First-principles data

r²SCAN+D4 run on BiSb₂Te₃ (space group P3̄m1) finished: shear modulus = 19 GPa, Young's modulus = 48 GPa
r²SCAN run on Ca₂(O₂)F₂ (space group C2/m) finished: shear modulus = 45 GPa, Young's modulus = 116 GPa
r²SCAN run on CaNiGe (space group Pnma) finished: shear modulus = 39 GPa, Young's modulus = 101 GPa
r²SCAN+D4 run on Zr₃Te₂ (space group I4/mmm) finished: shear modulus = 34 GPa, Young's modulus = 81 GPa
r²SCAN+rVV10 run on Sn₁₅RuTe₁₆ (space group R3m) finished: shear modulus = 23 GPa, Young's modulus = 58 GPa
r²SCAN run on Fe3IrSi4 (space group R3) finished: shear modulus = 111 GPa, Young's modulus = 281 GPa
r²SCAN run on Zr₂CoAs (space group P2₁/m) finished: shear modulus = 81 GPa, Young's modulus = 202 GPa
r²SCAN run on BaGa2O4 (space group P63) finished: shear modulus = 36 GPa, Young's modulus = 94 GPa
r²SCAN run on In₃AsO₇ (space group P2₁/m) finished: shear modulus = 80 GPa, Young's modulus = 210 GPa
r²SCAN run on ScCu₄Zn₈ (space group I4/mmm) finished: shear modulus = 46 GPa, Young's modulus = 122 GPa
r²SCAN run on NaSr₂Ta₃O₉ (space group P3̄m1) finished: shear modulus = 102 GPa, Young's modulus = 262 GPa
r²SCAN+rVV10 run on K₂Ca₂Si₂O₇ (space group C2/m) finished: shear modulus = 36 GPa, Young's modulus = 95 GPa